DFT results

At the r2SCAN on HSE06 geometries level, a silicon–titanium defect pair (Si_C–Ti_Si) in 4H-silicon carbide (4H polytype, charge +3, spin 1/2, on the quasi-cubic site of C and the quasi-cubic site of Si, about Cs symmetry, nucleus: Si with 4 C at 1.81 to 1.93 Å, 1 Ti at 2.29 Å and 3 Si at 2.41 to 2.45 Å, part of the defect, 2.29 Å from the atom with the most spin) (remark: the ground state is unsure; the isotropic part lacks core polarization) shows an isotropic ²⁹Si hyperfine coupling a of 3.66 MHz and an axial ²⁹Si hyperfine coupling b (A∥ = a + 2b) of -0.89 MHz.